First-principles data

When the aqueous cleavage of the Si-Si bond of Si(OH)3-SiH2F (a cluster model of silicon) by HF (3 further explicit waters, etchant at 1 mol/L, associative path) is calculated with ωB97M-V/SMD//B3LYP-D4 (remark: this method missed its lab check), the product complex (PC) electronic energy relative to infinitely separated reactants is -181.0 kJ mol⁻¹.
We ran ωB97M-V/SMD//B3LYP-D4 on the reaction of the SiCN model cluster Si(CH$_{3}$)(NH$_{2}$)$_{2}$-NHSiH$_{3}$ with two molecules of HF in water that breaks the Si–N bond (3 additional explicit water molecules, 1 M preassociated etchant, associative pathway) (remark: this method missed its lab check) and found that its product complex (PC) electronic energy relative to infinitely separated reactants is -184.4 kJ mol⁻¹.
When the aqueous cleavage of the Si-O bond of Si(OH)3-OB(OH)3⁻ (a cluster model of borosilicate glass) by two HF (3 additional explicit water molecules, 1 M preassociated etchant, associative pathway) is calculated with ωB97M-V/SMD//B3LYP-D4 (remark: this method missed its lab check), the product complex (PC) electronic energy relative to infinitely separated reactants is -94.6 kJ mol⁻¹.
We ran ωB97M-V/SMD//B3LYP-D4 on the Ge-O bond-breaking step in wet etching of GeO$_{2}$ (modeled by the Ge(OH)$_{3}$-OGe(OH)$_{3}$ cluster) by liquid water (in neat water with 2 additional explicit waters, associative route) (remark: this method missed its lab check) and found that its product complex (PC) electronic energy relative to infinitely separated reactants is -52.6 kJ mol⁻¹.
We ran ωB97M-V/SMD//B3LYP-D4 on the aqueous oxidation of the Si-H bond of SiF3-H by peracetic acid with HF (3 more explicit waters, c(etchant) = 1 mol/L, etchant preassembled, oxidation in multiple steps) (remark: this method missed its lab check) and found that its product complex (PC) electronic energy relative to infinitely separated reactants is -549.0 kJ mol⁻¹.
When aqueous H$_{2}$PO$_{4}$⁻ cleavage of the Si-O bond of Si(OH)$_{2}$-O in a Si(OH)$_{2}$O(SiH$_{2}$O)$_{3}$ ring cluster for SiO$_{2}$ (plus 3 explicit H2O, etchant conc. 1 M, proceeding associatively) is calculated with ωB97M-V/SMD//B3LYP-D4 (remark: this method missed its lab check), the product complex (PC) electronic energy relative to infinitely separated reactants is -60.6 kJ mol⁻¹.
When NH$_{4}$⁺-assisted Si–Ge cleavage by aqueous HF$_{2}$⁻ in the SiH$_{2}$(OH)-GeH$_{3}$ model of SiGe (3 additional explicit water molecules, 1 M preassociated etchant, associative pathway) is calculated with ωB97M-V/SMD//B3LYP-D4 (remark: this method missed its lab check), the product complex (PC) electronic energy relative to infinitely separated reactants is -153.6 kJ mol⁻¹.
We ran ωB97M-V/SMD//B3LYP-D4 on aqueous-phase Zr–O bond scission by HF + H$_{3}$O⁺ in the ZrO$_{2}$ model cluster Zr(OH)F$_{2}$-OZr(OH)$_{3}$ (1 M pre-complexed etchant, +3 explicit H2O, new metal-ligand bond forms first) (remark: this method missed its lab check; includes the metal's uptake of water; the metal may hold too few waters; forms with a further bridge, which can be much lower, were left out) and found that its product complex (PC) electronic energy relative to infinitely separated reactants is -231.8 kJ mol⁻¹.
We ran ωB97M-V/SMD//B3LYP-D4 on the aqueous cleavage of the Ga-O bond of [Ga(OH)3-OSi(OH)3]⁻ (a cluster model of a silicate of Ga) by F⁻ (3 further explicit waters, etchant at 1 mol/L, a path on which the metal first binds the new group) (remark: this method missed its lab check; continuum solvation is poor at so high a charge; includes the metal's uptake of water; the metal may hold too few waters; forms with a further bridge, which can be much lower, were left out) and found that its product complex (PC) electronic energy relative to infinitely separated reactants is -40.3 kJ mol⁻¹.
When aqueous Si–Si hydrolysis of the silicon model cluster Si(OH)$_{3}$–SiH(SiH$_{3}$)$_{2}$ (in neat water with 3 additional explicit waters, associative route) is calculated with ωB97M-V/SMD//B3LYP-D4 (remark: this method missed its lab check), the product complex (PC) electronic energy relative to infinitely separated reactants is -136.5 kJ mol⁻¹.
When the aqueous cleavage of the Si-Si bond of SiH(SiH3)2-SiH3 (a cluster model of silicon) by OH⁻ (2 further explicit waters, etchant at 1 mol/L, associative path) is calculated with ωB97M-V/SMD//B3LYP-D4 (remark: this method missed its lab check), the product complex (PC) electronic energy relative to infinitely separated reactants is -111.7 kJ mol⁻¹.
We ran ωB97M-V/SMD//B3LYP-D4 on Hf–N bond cleavage in HfF$_{3}$-NHHf(OH)$_{3}$ (a cluster model of an oxidized hafnium nitride surface) by HF$_{2}$⁻ in aqueous solution (3 additional explicit waters, etchant concentration 1 mol/L, via initial coordination of the entering group to the metal) (remark: this method missed its lab check; includes the metal's uptake of water; the metal may hold too few waters; forms with a further bridge, which can be much lower, were left out) and found that its product complex (PC) electronic energy relative to infinitely separated reactants is -423.7 kJ mol⁻¹.
When aqueous-phase Ge-O bond scission by H$_{3}$PO$_{4}$ in the SiGe oxide model cluster Ge(OH)$_{3}$-OSiH$_{3}$ (associative path, 1 extra explicit water, 1 M etchant) is calculated with ωB97M-V/SMD//B3LYP-D4 (remark: this method missed its lab check), the product complex (PC) electronic energy relative to infinitely separated reactants is -46.2 kJ mol⁻¹.
We ran ωB97M-V/SMD//B3LYP-D4 on F⁻-induced Si–N bond scission in Si(NH$_{2}$)$_{2}$(OH)-NHSiH$_{3}$ (a cluster representing silicon nitride) in water (plus 4 explicit H2O, etchant conc. 1 M, proceeding associatively) (remark: this method missed its lab check) and found that its product complex (PC) electronic energy relative to infinitely separated reactants is -64.3 kJ mol⁻¹.
When the cleavage of the Ta–O bond by aqueous H$_{2}$PO$_{4}$⁻ in the TaO(OH)$_{2}$-OTaO(OH)$_{2}$ cluster model of Ta$_{2}$O$_{5}$ (3 additional explicit waters, etchant concentration 1 mol/L, via initial coordination of the entering group to the metal) is calculated with ωB97M-V/SMD//B3LYP-D4 (remark: this method missed its lab check; includes the metal's uptake of water; the metal may hold too few waters; forms with a further bridge, which can be much lower, were left out), the product complex (PC) electronic energy relative to infinitely separated reactants is -155.1 kJ mol⁻¹.